DFT results

## GeV3OS4 [Amm2]
r2SCAN+rVV10 results
calculated band gap: 0.0 eV